Simulation summary

Q: What does r²SCAN+rVV10 give for an m-ZrO2 (001) slab in vacuum (P21/c, 6 cation layers) (2×1, bare, 1 Al for Zr and 1 interstitial H per cell (54 Å²), dopants in the topmost cation layer) (remark: not checked against measurements; includes a lasting rearrangement of the host; the k-mesh can miss a band edge)?
A: The ionisation energy I for the face near the dopant sites is 7.05 eV, the energy from the valence band maximum to the vacuum level at the far face is 7.67 eV, the E_vac − E_CBM at the surface near the dopants is 3.20 eV, the surface electron affinity on the side of the slab furthest from the dopant atoms is 3.82 eV and the calculated band gap Eg (counting any surface states) is 3.85 eV.

Q: What does one-shot HSE06 on r²SCAN+rVV10 orbitals and geometries give for a free-standing (100) film of 6 cation layers cut from antipolar orthorhombic (Pbca) Hf0.5Zr0.5O2 (indexed on a 10.0 × 5.2 × 5.1 Å cell, Hf and Zr in alternate planes, with 1 NH3 taken up on each face per 27 Å² cell) (remark: this method missed its lab check; sensitive to the arrangement of H; the k-mesh can miss a band edge)?
A: The bulk-referenced ionization potential (average of the two surfaces) is 6.54 eV.

Task: estimate the one-shot HSE06 on r²SCAN+rVV10 orbitals and geometries result for a free-standing SnO2(001) thin film (rutile, P42/mnm, 10 cation layers) (23 Å² surface cell, 1 HF added to each of the top and bottom faces) (remark: this method missed its lab check; sensitive to the arrangement of H; the k-mesh can miss a band edge).
Answer: bulk-referenced IP of the surface with the higher vacuum energy 9.38 eV and IE from the bulk valence band edge (lower-E_vac face) 9.32 eV

Task: estimate the r²SCAN+rVV10 result for a t-Hf0.5Zr0.5O2 (101) slab in vacuum (P42/nmc, 6 cation layers) (indexed on a 3.6 × 3.6 × 5.2 Å cell, Hf and Zr in alternate planes, with 2 H2O taken up on each face, doped with 2 La for Hf and 1 O vacancy per 45 Å² cell, dopants in the outermost cation layer at the face with the higher vacuum level before doping) (remark: not checked against measurements; includes a lasting rearrangement of the host; sensitive to the arrangement of H; the k-mesh can miss a band edge).
Answer: vacuum level minus VBM at the face whose vacuum level was higher before doping 5.95 eV, surface ionization energy, face with the lower undoped-film vacuum level 6.57 eV, electron affinity at the face with the higher vacuum level before doping 1.45 eV, χ, face with the lower vacuum level pre-doping 2.07 eV and calculated band gap Eg (counting any surface states) 4.50 eV

Q: What does one-shot HSE06 on r²SCAN+rVV10 orbitals and geometries give for a t-HfO2 (001) slab in vacuum (P42/nmc, 6 cation layers) (planes indexed in a 3.6 × 3.6 × 5.2 Å lattice, strained by +3% along both in-plane axes, bare surfaces) (remark: this method missed its lab check; it may have no barrier to the lower form; only metastable; the k-mesh can miss a band edge)?
A: The bulk-referenced ionization potential (average of the two surfaces) is 8.43 eV.

Q: What does one-shot HSE06 on r²SCAN+rVV10 orbitals and geometries give for an m-ZrO2 (111) slab in vacuum (P21/c, 6 cation layers) (bare, 1 Si substituting Zr per 49 Å² of cell area, dopants in the first cation layer at the surface) (remark: not checked against measurements; the k-mesh can miss a band edge)?
A: The ionisation energy I for the face near the dopant sites is 7.97 eV, the energy from the valence band maximum to the vacuum level at the far face is 7.64 eV, the E_vac − E_CBM at the surface near the dopants is 2.79 eV, the surface electron affinity on the side of the slab furthest from the dopant atoms is 2.46 eV and the calculated band gap Eg (counting any surface states) is 5.18 eV.

Task: estimate the one-shot HSE06 on r²SCAN+rVV10 orbitals and geometries result for a free-standing TiO2(110) thin film (rutile, P42/mnm, 6 cation layers) (1 Zr_Ti in a bare 2×1 cell of 38 Å², dopants in the first subsurface cation layer) (remark: not checked against measurements; the k-mesh can miss a band edge).
Answer: ionisation energy I for the face near the dopant sites 8.54 eV and energy from the valence band maximum to the vacuum level at the far face 8.32 eV

Q: What does HSE06 on r²SCAN+rVV10 geometries give for an isolated (0001)-oriented La2O3 film with 4 cation layers, taken from the hexagonal P-3m1 structure (2×2 slab supercell, top and bottom each binding 1 H2O per 53 Å² cell, (hkl) in the 3.9 × 3.9 × 6.1 Å setting) (remark: not checked against measurements; it may have no barrier to the lower form; sensitive to the arrangement of H; only metastable; the k-mesh can miss a band edge)?
A: The mean ionization potential (IP) of the top and bottom surfaces is 5.67 eV, the Eea averaged over the two sides is 1.08 eV and the calculated band gap Eg (counting any surface states) is 4.59 eV.

Task: estimate the r²SCAN+rVV10 result for a t-Hf0.5Zr0.5O2 (101) slab in vacuum (P42/nmc, 6 cation layers) (Miller indices w.r.t. a = 3.6, b = 3.6, c = 5.2 Å, alternating Hf/Zr planes, clean, 1 V_O and 1 Ca_Hf per 45 Å², subsurface dopants (cation layer 2)) (remark: not checked against measurements; the doped film is only metastable; the k-mesh can miss a band edge).
Answer: ionisation energy I for the face near the dopant sites 6.21 eV, energy from the valence band maximum to the vacuum level at the far face 7.14 eV, E_vac − E_CBM at the surface near the dopants 1.97 eV, surface electron affinity on the side of the slab furthest from the dopant atoms 2.90 eV and calculated band gap Eg (counting any surface states) 4.24 eV

Q: What does one-shot HSE06 on r²SCAN+rVV10 orbitals and geometries give for a free-standing (10-10) film of 6 cation layers cut from wurtzite (P63mc) GaN (2×1 cell, bare, doped with 1 Y for Ga per 33 Å² cell, dopants in the middle layers) (remark: not checked against measurements; the k-mesh can miss a band edge)?
A: The surface ionization potential on the side where the vacuum level lies higher is 6.54 eV, the E_vac − E_VBM at the surface with the lower E_vac is 6.34 eV, the electron affinity of the surface with the higher vacuum level is 3.71 eV, the E_vac − E_CBM on the side where the vacuum level is lower is 3.50 eV and the calculated band gap Eg (counting any surface states) is 2.84 eV.

Task: estimate the r²SCAN+rVV10 result for an m-Hf0.5Zr0.5O2 (001) slab in vacuum (P21/c, 6 cation layers) (Hf and Zr in alternate planes, 2×1 cell, bare, doped with 1 Ge for Hf per 53 Å² cell, dopants in the outermost cation layer at the face with the lower vacuum level before doping) (remark: not checked against measurements; includes a lasting rearrangement of the host; the k-mesh can miss a band edge).
Answer: vacuum level minus VBM at the face whose vacuum level was higher before doping 7.53 eV, surface ionization energy, face with the lower undoped-film vacuum level 7.73 eV, electron affinity at the face with the higher vacuum level before doping 3.72 eV, χ, face with the lower vacuum level pre-doping 3.93 eV and calculated band gap Eg (counting any surface states) 3.81 eV

Task: estimate the one-shot HSE06 on r²SCAN+rVV10 orbitals and geometries result for a t-ZrO2 (001) slab in vacuum (P42/nmc, 4 cation layers) (orientation given for a 3.6 × 3.6 × 5.2 Å bulk cell, each surface carrying 2 adsorbed H2O per 26 Å²) (remark: this method missed its lab check; it may have no barrier to the lower form; sensitive to the arrangement of H; only metastable; the k-mesh can miss a band edge).
Answer: bulk-referenced ionization potential (average of the two surfaces) 6.09 eV

Task: estimate the one-shot HSE06 on r²SCAN+rVV10 orbitals and geometries result for a t-Hf0.5Zr0.5O2 (101) slab in vacuum (P42/nmc, 6 cation layers) (hkl referred to a 3.6×3.6×5.2 Å cell, Hf/Zr alternating planes, clean surfaces, 1 Be substituting Hf and 1 O vacancy per 45 Å², dopants in the topmost cation layer) (remark: not checked against measurements; the doped film is only metastable; the k-mesh can miss a band edge).
Answer: ionisation energy I for the face near the dopant sites 7.29 eV, energy from the valence band maximum to the vacuum level at the far face 7.38 eV, E_vac − E_CBM at the surface near the dopants 2.17 eV, surface electron affinity on the side of the slab furthest from the dopant atoms 2.26 eV and calculated band gap Eg (counting any surface states) 5.12 eV

Task: estimate the r²SCAN+rVV10 result for a free-standing (110) film of 6 cation layers cut from rutile (P42/mnm) SnO2 (2×1 cell, bare, doped with 2 Ga for Sn and 1 O vacancy per 43 Å² cell, dopants in the middle layers) (remark: not checked against measurements; the k-mesh can miss a band edge).
Answer: surface ionization potential on the side where the vacuum level lies higher 7.77 eV, E_vac − E_VBM at the surface with the lower E_vac 7.72 eV, electron affinity of the surface with the higher vacuum level 6.52 eV, E_vac − E_CBM on the side where the vacuum level is lower 6.47 eV and calculated band gap Eg (counting any surface states) 1.25 eV

Q: What does r²SCAN+rVV10 give for a free-standing (111) film of 6 cation layers cut from brookite (Pbca) TiO2 (indexed on a 9.2 × 5.4 × 5.1 Å cell, bare) (remark: the same calculation in HSE06 missed its lab check; the k-mesh can miss a band edge)?
A: The bulk-referenced ionization potential (average of the two surfaces) is 7.61 eV.

Q: What does r²SCAN+rVV10 give for a free-standing HfO2 slab (parent phase: polar orthorhombic Pca21, orientation: (100), cation layers: 6) (polar axis [001], bare (1×2) slab, 2 Nd on Hf sites and 1 oxygen vacancy per 51 Å², dopants in the 2nd cation layer) (remark: not checked against measurements; the doped film is only metastable; the k-mesh can miss a band edge; 4f levels left out)?
A: The ionisation energy I for the face near the dopant sites is 6.72 eV, the energy from the valence band maximum to the vacuum level at the far face is 7.67 eV, the E_vac − E_CBM at the surface near the dopants is 3.18 eV, the surface electron affinity on the side of the slab furthest from the dopant atoms is 4.13 eV and the calculated band gap Eg (counting any surface states) is 3.54 eV.